Task: estimate the DFT (r2SCAN) result for Ta_Ir at the Σ5 (310)[001] STGB of CsCl-type IrAl (one solute atom per 0.85 nm²) (remark: not checked against measurements).
Answer: segregation energy at the most stable site, relative to a substitutional site in bulk IrAl (negative = favorable segregation) -2.05 eV

Q: What does DFT (r2SCAN) give for Mn substituting for Al at the coincidence interface of IrAl(110) with Ta-terminated WC-type TaN(0001) (substituting on the most open Al site, one solute atom per 1.14 nm², matched at 9:16 surface cells, rotated by 5.9°, TaN strained by -0.4% and -4.2%) (remark: not checked against measurements; an idealized interface, with no sites tried inside the TaN)?
A: The solute segregation energy, referenced to a substitutional site in bulk IrAl (negative values favour segregation) is 0.19 eV.